Calculated properties

Compound; Case; Theory; Remark; Result
reaction Ru(cyclo[CH2CHCHCHCHCH])* → Ru* + cyclo[CH2CHCHCHCHCH]* on Ru(0001) precovered with 9.8 O per nm²; slab area 1.02 × 10⁻¹⁴ cm² per cell; harmonic transition-state theory on optB88-vdW//rev-vdW-DF2; "the same calculation in rev-vdW-DF2 missed its lab check on clean surfaces' barriers; the barrier may be too high, as the path starts above the reactants' lowest state; the layer rearranges into a higher form than its reference, and a lower one may exist; DFT didn't follow the whole path"; "decadic logarithm of the forward rate coefficient in s⁻¹ at 200 °C -18.5; decadic logarithm of the forward rate coefficient in s⁻¹ at 300 °C -13.3; decadic logarithm of the forward rate coefficient in s⁻¹ at 400 °C -9.7"
reaction MoCp2Cl2* + O* → MoCpCl2* + cyclo[CH(O)CHCHCHCH]* on Mo(110); -; harmonic transition-state theory on r2SCAN+rVV10//rev-vdW-DF2; "the same calculation in rev-vdW-DF2 missed its lab check on barriers; the barrier may be far too high, as the path may not begin at the reactant's lowest pose; only an estimate, as no saddle converged; further bonds break past the saddle"; "log10 of the forward rate constant in site⁻¹ s⁻¹ at 200 °C and unit coverages 2.3; log10 of the forward rate constant in site⁻¹ s⁻¹ at 300 °C and unit coverages 4.1; log10 of the forward rate constant in site⁻¹ s⁻¹ at 400 °C and unit coverages 5.4; common logarithm of the rate constant of the back reaction in s⁻¹ per site, at 300 °C and unit coverages -7.6"